Relaxed structures from a DFT study of the reaction Sb(CH3)3(g) → Sb(CH3)2* + CH3* (dissociative adsorption; Sb(CH3)2 goes to the Ga atom and CH3 to the As atom) at the two atoms of one dimer (bare Ga and bare As) on clean GaAs(001)-c(4×4)α

They can include metastable forms and reference structures, such as a clean host or a free molecule. Learned potentials proposed many of the starting structures, and made any amorphous part.

A slab (As35C3Ga27H21Sb), relaxed in r2SCAN+rVV10 with the first 28 atoms held:
87
Lattice="11.2954 0 0 0 11.2954 0 0 0 27.5" pbc="T T F"
H 0.589 0.589 6
H 6.237 0.589 6
H 2.235 2.235 6
H 7.882 2.235 6
H 5.058 5.058 6
H 10.706 5.058 6
H 0.589 6.237 6
H 6.237 6.237 6
H 2.235 7.882 6
H 7.882 7.882 6
H 5.058 10.706 6
H 10.706 10.706 6
As 1.412 1.412 6.994
As 7.06 1.412 6.994
As 4.236 4.236 6.994
As 9.883 4.236 6.994
As 1.412 7.06 6.994
As 7.06 7.06 6.994
As 4.236 9.883 6.994
As 9.883 9.883 6.994
Ga 2.824 0 8.406
Ga 8.472 0 8.406
Ga 0 2.824 8.406
Ga 5.648 2.824 8.406
Ga 2.824 5.648 8.406
Ga 8.472 5.648 8.406
Ga 0 8.472 8.406
Ga 5.648 8.472 8.406
As 9.877 1.435 9.815
As 4.232 1.46 9.82
As 1.462 4.232 9.818
As 7.096 4.203 9.814
As 4.201 7.099 9.815
As 9.887 7.105 9.821
As 1.437 9.875 9.816
As 7.105 9.887 9.82
Ga 0.025 0.022 11.224
Ga 5.697 0.053 11.206
Ga 5.614 5.616 11.166
Ga 0.06 5.699 11.204
Ga 2.901 2.903 11.273
Ga 8.556 2.882 11.26
Ga 2.883 8.559 11.267
Ga 8.597 8.6 11.254
As 7.081 7.09 12.434
As 1.461 1.459 12.599
As 10.024 4.242 12.627
As 4.242 10.024 12.641
As 7.131 1.454 12.658
As 1.46 7.129 12.664
As 4.269 4.271 12.758
As 9.969 9.966 12.767
Ga 8.471 5.675 13.798
Ga 5.663 8.462 13.819
Ga 2.836 0.156 14.13
Ga 5.647 2.734 14.124
Ga 0.146 2.834 14.118
Ga 2.735 5.644 14.137
Ga 8.654 0.243 14.169
Ga 0.25 8.656 14.173
As 9.841 7.096 15.259
As 7.096 9.837 15.264
As 7.134 4.345 15.385
As 4.34 7.127 15.428
As 10.166 1.393 15.711
As 4.243 1.464 15.679
As 1.452 4.228 15.67
As 1.398 10.171 15.716
Ga 9.297 3.57 16.099
Ga 3.575 9.303 16.121
Ga 6.436 6.428 16.453
As 10.856 5.399 16.777
As 8.187 8.18 16.786
As 5.41 10.865 16.786
H 3.802 3.633 17.987
H 6.872 2.91 18.602
H 3.042 5.119 18.584
C 3.814 4.378 18.783
Sb 5.721 5.327 18.81
C 6.964 3.68 19.368
H 8.001 4.006 19.439
H 3.644 3.901 19.748
H 6.631 3.285 20.327
H 4.877 7.214 20.548
C 5.619 6.424 20.648
H 6.59 6.868 20.859
H 5.334 5.746 21.451

A slab (As35C3Ga27H21Sb), relaxed in r2SCAN+rVV10 with the first 28 atoms held:
87
Lattice="11.2954 0 0 0 11.2954 0 0 0 27.5" pbc="T T F"
H 0.589 0.589 6
H 6.237 0.589 6
H 2.235 2.235 6
H 7.882 2.235 6
H 5.058 5.058 6
H 10.706 5.058 6
H 0.589 6.237 6
H 6.237 6.237 6
H 2.235 7.882 6
H 7.882 7.882 6
H 5.058 10.706 6
H 10.706 10.706 6
As 1.412 1.412 6.994
As 7.06 1.412 6.994
As 4.236 4.236 6.994
As 9.883 4.236 6.994
As 1.412 7.06 6.994
As 7.06 7.06 6.994
As 4.236 9.883 6.994
As 9.883 9.883 6.994
Ga 2.824 0 8.406
Ga 8.472 0 8.406
Ga 0 2.824 8.406
Ga 5.648 2.824 8.406
Ga 2.824 5.648 8.406
Ga 8.472 5.648 8.406
Ga 0 8.472 8.406
Ga 5.648 8.472 8.406
As 9.878 1.433 9.814
As 4.233 1.459 9.819
As 1.462 4.233 9.819
As 7.094 4.207 9.813
As 4.205 7.097 9.816
As 9.884 7.107 9.822
As 1.435 9.877 9.815
As 7.105 9.886 9.821
Ga 0.033 0.03 11.228
Ga 5.696 0.051 11.205
Ga 5.621 5.622 11.175
Ga 0.049 5.694 11.203
Ga 2.906 2.903 11.272
Ga 8.55 2.878 11.252
Ga 2.876 8.551 11.26
Ga 8.6 8.604 11.26
As 7.096 7.089 12.453
As 1.46 1.476 12.6
As 10.021 4.226 12.621
As 4.229 10.021 12.634
As 7.123 1.457 12.655
As 1.451 7.127 12.661
As 4.27 4.278 12.76
As 9.973 9.974 12.768
Ga 8.498 5.653 13.809
Ga 5.656 8.473 13.814
Ga 2.83 0.164 14.122
Ga 5.644 2.741 14.127
Ga 0.121 2.833 14.131
Ga 2.712 5.628 14.131
Ga 8.671 0.271 14.16
Ga 0.251 8.661 14.172
As 9.868 7.08 15.268
As 7.105 9.856 15.25
As 7.175 4.305 15.408
As 4.294 7.128 15.453
As 10.171 1.409 15.697
As 4.237 1.47 15.675
As 1.445 4.222 15.676
As 1.394 10.183 15.716
Ga 6.494 6.477 16.134
Ga 3.577 9.334 16.119
Ga 9.266 3.538 16.428
As 10.899 5.421 16.816
As 8.184 8.176 16.764
As 5.418 10.877 16.774
H 5.642 2.613 18.216
H 7.998 0.177 18.529
Sb 8.256 2.829 18.869
C 6.139 3.039 19.088
H 5.889 4.097 19.158
H 9.558 0.507 19.312
C 8.498 0.753 19.308
H 5.817 2.52 19.99
H 8.049 0.535 20.276
C 8.901 3.688 20.727
H 8.736 4.764 20.701
H 9.962 3.492 20.864
H 8.33 3.243 21.541
